Within r²SCAN on HSE06 geometries, a Co dopant on an Al site in AlN (charge -1, spin 3/2, about C3v symmetry, nucleus: Al with 4 N at 1.84 to 1.91 Å, 3.06 Å from the atom with the most spin, mean of 3 alike) is found to have an e²qQ/h of ²⁷Al of -4.56 MHz and a net unpaired spin inside the atomic Voronoi polyhedron of 0.004 electrons.
a single interstitial In atom in a-Ir45Ta55 (largest interstitial voids as initial sites, relaxed, arithmetic mean over sites) was studied in r2SCAN (remark: not checked against measurements; a learned potential made the glass), where its dissolution energy relative to bulk In equals 1.19 eV and its saddle-point energy of the lowest-barrier hop relative to bulk In equals 2.84 eV.